Computed values

crystal, case, functional, remark, result
heavily B-doped Si3Ge (P-4m2) with 0.521% substitution on the Si sublattice (1.9×10²⁰ cm⁻³), "ordered alloy, periodic array of neutral dopants, site beside 4 Si, at the undoped r2SCAN lattice, site symmetry -42m, no spin-orbit coupling", TASK on r2SCAN geometries, "the same calculation in HSE06 missed its lab check; another form is close in energy, and other methods may prefer it", optical effective mass along c (undoped host with as many holes in rigid bands) 0.283 m_e; optical effective mass perpendicular to c (undoped host with as many holes in rigid bands) 0.288 m_e
crystalline InGaZnO4 (R3m) at a substitutional V doping level of 1.4×10²¹/cm³ (Zn-site fraction 11.1%), "crystal with Ga and Zn in separate layers, periodic array of neutral dopants, at the undoped r2SCAN lattice, no spin-orbit coupling", LAK on r2SCAN geometries, the same calculation in HSE06 missed its lab check, optical effective mass along c (undoped host with as many electrons in rigid bands) 0.518 m_e; optical effective mass perpendicular to c (undoped host with as many electrons in rigid bands) 0.444 m_e
"substitutionally Al-doped w-CdSe (P6₃mc), Al_Cd at 2.78% site fraction of the Cd sublattice, 4.9×10²⁰ cm⁻³", "periodic array of neutral dopants, at the undoped r2SCAN+rVV10 lattice, no spin-orbit coupling", LAK on r2SCAN geometries, the same calculation in HSE06 missed its lab check, optical effective mass along c (undoped host with as many electrons in rigid bands) 0.317 m_e; optical effective mass perpendicular to c (undoped host with as many electrons in rigid bands) 0.349 m_e
P6_3mc GaN with a substitutional Hf_Ga concentration of 6.1×10²⁰ cm⁻³ (1.39% of Ga sites), "periodic array of neutral dopants, at the undoped r2SCAN lattice, no spin-orbit coupling", TASK on r2SCAN geometries, the same calculation in HSE06 missed its lab check, optical effective mass along c (undoped host with as many electrons in rigid bands) 0.333 m_e; optical effective mass perpendicular to c (undoped host with as many electrons in rigid bands) 0.379 m_e